First-principles data

rev-vdW-DF2 gives an ordered monolayer of the amine C12H27N (R-NH2 → RNH2*, R = dodecyl) on bare WC(0001), ending in W (3.9 molecules per nm², 2 per cell) (remark: this kind of calculation missed its lab check) an adlayer thickness from the outermost atom of the uncoated surface to that of the adsorbates, disregarding hydrogen of 12.6 angstrom.
rev-vdW-DF2 gives SiH3 on the (321) surface of molybdenum precovered with 7.2 bromine atoms per nm² (1.11 nm² cell) (remark: an adsorbed state may be short-lived) a nearest surface Mo distance from adsorbate Si of 2.55 angstrom, a nearest surface Mo distance from adsorbate H of 1.84 angstrom and a longest intra-adsorbate Si-H bond length of 1.73 angstrom.
r²SCAN predicts that an O atom (bonded to 4 In; to 3 In without the defect; 3.98 Å from the defect) at an O vacancy with one H 3.6 Å away (charge -1; as H on metal; the missing O was bonded to 3 In and 1 Zn; the metals nearest to the vacant site are In at 1.7 Å, In at 2.0 Å, In at 2.3 Å, In at 3.5 Å and In at 3.9 Å) in amorphous oxide with a metal composition of In:Ga:Zn = 10:1:1 (remark: not checked against measurements; a learned potential made the glass; it may ionize in a larger cell; metals trap two of the electrons, and in HSE06 such forms are almost never as stable as charge +1; without the cell's charged background, about 0.2 eV higher per unit of positive charge; with the core hole its sign may differ) has an O 1s BE shift (initial state only) vs. mean O BE of the defect-free film of 0.02 eV and an initial-state ΔBE(O 1s) vs. the same atom without the defect of 0.03 eV.
r²SCAN gives an O atom (neighbours Ga at 1.83 Å (which has 4 O), Ga at 1.93 Å (4 O), Ga at 2.11 Å (5 O); 1.51 Å from the defect) at an O vacancy (charge +2; the missing O was bonded to 3 Ga; nearest metals Ga at 1.9 Å, Ga at 1.9 Å, Ga at 2.1 Å, Ga at 3.2 Å and Zn at 3.5 Å) in a-GaZnO (Ga:Zn = 2:1) (remark: not checked against measurements; a learned potential made the glass; includes a lasting rearrangement of the glass; without the cell's charged background, about 0.2 eV higher per unit of positive charge; with the core hole its sign may differ) an O 1s BE shift (initial state only) vs. mean O BE of the defect-free film of 0.57 eV and an initial-state ΔBE(O 1s) vs. the same atom without the defect of 0.74 eV.
r²SCAN predicts that substitutional N on the P site next to a P vacancy in zincblende InP (F-43m) (charge +1, C1 symmetry, local vibrational mode: the highest of 3, mainly a stretch of In-N) (remark: the structure may be metastable in r2SCAN) has an isotopic shift in harmonic frequency on replacing the defect's ¹⁴N with ¹⁵N of -15.5 cm^-1.
HSE predicts that substitutional C on the Al site next to substitutional Ca on the Al site in alpha-Al2O3 (R-3c) (charge +1, spin 1/2, about C1 symmetry, nucleus: O with 4 Al at 1.87 to 2.04 Å, 2.74 Å from the atom with the most spin) (remark: a lower, rearranged state exists) has an isotropic ¹⁷O HFCC of -5.96 MHz, an anisotropic ¹⁷O hyperfine coupling constant b (A∥ = a + 2b) of -5.48 MHz, an oxygen-17 quadrupole coupling constant (QCC) of 1.63 MHz, an asymmetry parameter of the electric-field-gradient (EFG) tensor of 0.43, an atomic spin population (Voronoi partitioning) of 0.029 electrons and a s-projected spin magnetization within the atom's PAW sphere of 0.001 electrons.
r2SCAN+rVV10 gives a neutral S atom on C's site in hydrogen-covered (11-20) surface of 4H-SiC (1.07 nm² cell) (remark: the dopant has lost some of that site's bonds) a Hirshfeld charge of the S atom (in the top atomic layer) of 0.05 e and a Hirshfeld charge of the S atom (in the top atomic layer, without that site's H) of -0.10 e.
TASK on r2SCAN geometries gives anatase TiO2 (I41/amd) with a 6.25% Sn fraction on the Ti sublattice (1.8×10²¹ cm⁻³) (periodic array of neutral dopants, at the undoped r2SCAN lattice, no spin-orbit coupling) (remark: not checked against measurements) a conduction electron group velocity as a fraction of the undoped band's at the filling level for one electron per dopant atom, corrected for folding by the dopant superlattice of 1.02, a Bloch spectral weight of the unfolded CB where EF would lie if each dopant donated one electron of 86 %, a contribution of tin orbitals to the conduction band at the hypothetical Fermi surface for one electron per dopant of 0.0 % and a fraction of the conduction band on the replaced host atom prior to doping, at the filling level for one electron per dopant of 6.0 %.
r2SCAN ΔSCF predicts that substitutional Be on the Al site next to substitutional O on the N site in wurtzite AlN (charge 0, atom: Al with 1 O at 1.84 Å and 3 N at 1.87 to 1.88 Å, 1.8 Å from the defect) (remark: such values missed their lab check, which had only other elements) has an Al 2p core-level shift relative to the perfect crystal of 0.48 eV, an Al 2p BE shift due to initial-state effects, relative to the perfect lattice of 0.39 eV and a final-state contribution to the Al 2p core-level shift relative to the perfect crystal of 0.09 eV.
HSE06 ΔSCF on r2SCAN+rVV10 geometries gives a surface O atom (bonded to H and Hf, and to Ta of the adsorbate; 0.2 Å above the adsorbate-free surface's top heavy atom) beside the adsorbed product of the step O-H* + Ta(NtBu)(NEt2)3 → O-Ta(NtBu)(NEt2)2* + HNEt2 on a-HfO2 functionalized with OH at 6.7 groups/nm² (coverage 0.84 per nm²) (remark: its lab check passed, but had no case like this; one small patch, and a learned potential made the glass; the product may have lower forms) a binding energy Eb of the oxygen 1s level with respect to the vacuum level of the surface without adsorbates (calibrated to one measured line) of 536.43 eV and an O 1s chemical shift referenced to the substrate's own O 1s line of 2.08 eV.
optB88-vdW//rev-vdW-DF2 gives AlH(CH3)2* → AlH(CH3)* + CH3* on CH3-precovered (7.8 nm⁻²) Al/Ir-terminated IrAl(110) (1.02 nm² cell) (remark: the same calculation in rev-vdW-DF2 missed its lab check on clean surfaces' barriers; the saddle has no imaginary mode on a rigid slab; the surface itself rearranges; the layer rearranges into a higher form than its reference, and a lower one may exist; any barrier to entering the layer is left out) a transition-state energy relative to the gas-phase reactant of 1.06 eV.
rev-vdW-DF2 predicts that a single-atom Al adsorbate on free-standing puckered GeS monolayer (remark: the same atoms are lower as another defect; such values missed their lab check) has a (+/0) charge transition level above the VBM of 1.09 eV, a donor ionization energy (+/0) of 0.56 eV and a vacuum-aligned ε(+1/0) of -4.06 eV.
r2SCAN+rVV10 predicts that Pt(MeCp)Me3 adsorbed on bare Ti(0001) (coverage 0.84 per nm², reacted: split into PtC8H11 (on Ti), 2 × H (on Ti) and CH3 (on Ti), 5 Pt-C and 2 C-H bonds opened) (remark: this method missed its lab check; the slab's magnetism is unchecked; the slab's magnetism is probably much exaggerated; other products may be lower) has a reactive adsorption energy from the gas (negative if exothermic) of -9.01 eV.
r²SCAN predicts that substitutional B on the Ga site next to interstitial Li in alpha-GaN (charge +1, Cs symmetry, local vibrational mode: the 2nd highest of 9) (remark: may lie within the host's longitudinal optical band) has a harm. freq. of 775 cm^-1, a harmonic wavenumber ν̃ of the ⁶Li-labeled defect (⁶Li replacing ⁷Li) of 798 cm^-1, a mode wavenumber in the harmonic approximation (defect B as B-10 rather than B-11) of 778 cm^-1 and a harmonic vibrational frequency with one ¹⁴N atom 1.79 Å from the defect's B replaced by ¹⁵N of 767 cm^-1.
DD-PBE0 on HSE06 geometries gives Ga on Zr's site next to Nb on Zr's site in monoclinic ZrO2 (P21/c) (charge +1, spin 1/2, about C1 symmetry, nucleus: Ga with 6 O at 1.91 to 2.15 Å, part of the defect, 2.15 Å from the atom with the most spin) (remark: a lower, rearranged state exists) a nuclear quadrupole coupling constant (NQCC) of gallium-69 of 21.9 MHz and an atomic spin population (Voronoi partitioning) of -0.007 electrons.
r²SCAN gives polar orthorhombic (Pca21) Hf0.5Zr0.5O2 with Ga on 3.12% of the cation sites and P on 3.12% of the cation sites (stress-free, one quasi-random Hf15Zr15GaPO64 cell) a direction-averaged clamped-strain static permittivity of 25.1, a static dielectric constant for E ∥ a (long axis), clamped cell of 20.3, a static dielectric tensor component ε22 at constant strain of 26.2 and a static dielectric constant along the polar c axis at fixed strain of 28.8.
r²SCAN predicts that an O atom (bonded to 1 In, 2 Ga and 1 Zn; 3.67 Å from the defect) at interstitial H (charge -1; as H on metal; nearest metals Ga at 1.9 Å, Ga at 2.0 Å, In at 2.0 Å, Zn at 2.6 Å and In at 3.3 Å) in amorphous oxide with a metal composition of In:Ga:Zn = 2:3:1 (remark: not checked against measurements; a learned potential made the glass; usually not the lowest form at this charge; without the cell's charged background, about 0.2 eV higher per unit of positive charge; with the core hole its sign may differ) has an O 1s BE shift (initial state only) vs. mean O BE of the defect-free film of 0.56 eV and an initial-state ΔBE(O 1s) vs. the same atom without the defect of -0.05 eV.
PBEsol ΔSCF on r2SCAN+rVV10 geometries predicts that a C atom (in C5H12AlO; bonded to 2 H and Al, and to 3 Ta of the surface) of reacted AlMe2(OiPr) (split into C5H12AlO (on Ta) and H (on Ta)) on clean Ta(110) (coverage 0.81 per nm²) (remark: its lab check passed, but had no case like this; other products may be lower) has a BE(C 1s) relative to the Fermi edge with single-line experimental calibration of 283.55 eV.
LAK on r2SCAN geometries gives a Ga atom (bonded to 5 O; 3.71 Å from the defect) at interstitial H (charge -1; as H on metal; nearest metals Ga at 1.6 Å, Ga at 1.8 Å, Ga at 2.8 Å, Ga at 2.8 Å and Ga at 3.0 Å) in Ga2O3 in the amorphous phase (remark: such values missed their lab check; a learned potential made the glass; usually not the lowest form at this charge; includes a lasting rearrangement of the glass) a quadrupole interaction constant C_Q of the ⁷¹Ga nucleus of -18.5 MHz.
r²SCAN predicts that an O atom (bonded to 3 In at 2.10 to 2.23 Å) in amorphous oxide with a metal composition of In:Ga:Zn = 2:1:3 (defect-free, quenched sample 3) (remark: such values missed their lab check; a learned potential made the glass) has a C_Q(¹⁷O) of 2.31 MHz and an EFG tensor asymmetry of 0.70.
r2SCAN+rVV10 predicts that a single Y atom on free-standing monolayer 1H-MoS2 doped with O at both S sites of one column (remark: this method missed its lab check) has a ΔE at the most stable site vs. bulk Y of 0.37 eV.
rev-vdW-DF2 with HSE06 band edges predicts that substitutional Al on the Bi site in BiSbTe3 (P2/m) (an ordered alloy, with the pure elements as reservoirs) (remark: an unsure finite-size correction; not checked against measurements) has an energy of defect formation with the Fermi level at the gap centre of -0.25 eV and a ground-state defect charge for EF − EV = Eg/2 of 0.00 e.
r2SCAN+rVV10//rev-vdW-DF2 gives the elementary step *CH3OH → *CH3O + *H on Ir(211) in the presence of 1.6 adsorbed MeCp per nm² (1.82 nm² cell) (remark: the same calculation in rev-vdW-DF2 missed its lab check on clean surfaces' barriers) a barrier height from the adsorbed reactant to the transition state of 0.50 eV and a reverse reaction barrier with respect to separately adsorbed products of 1.37 eV.
PBE0-D3(BJ)//ωB97X-D3(BJ) predicts that the reactant adduct in the vapor-phase protolysis step Ga(CH3)2F + HF → Ga(CH3)F2 + CH4 (singlet) (remark: not checked against measurements) has a H_rel (298 K, separated reactants as zero) of -47.5 kJ/mol.